First-principles data

[ωB97M-V/SMD//B3LYP-D4] second intermediate in the aqueous cleavage of the W-O bond of WO2(OH)-OWO2OH (a cluster model of WO3) by HO2⁻ (keeping its O-O bond), 3 further explicit waters, etchant at 1 mol/L, a path on which the metal first binds the new group; at this point: with the bond whole and a new group other than water on the metal: W-O Wiberg bond order (bond to the leaving group) = 0.62, intrinsic atomic orbital charge on the central W = 2.09 e, intrinsic atomic orbital charge on the leaving O = -0.87 e
[ωB97M-V/SMD//B3LYP-D4] first intermediate in H₃PO₄-induced W–O bond rupture in water for a WO₂(OH)–OWO₂OH cluster representing WO₃, 3 further explicit waters, etchant at 1 mol/L, a path on which the metal first binds the new group; at this point: with the bond whole and a new group other than water on the metal: W-O Wiberg bond order (bond to the leaving group) = 0.92, intrinsic atomic orbital charge on the central W = 2.11 e, intrinsic atomic orbital charge on the leaving O = -0.81 e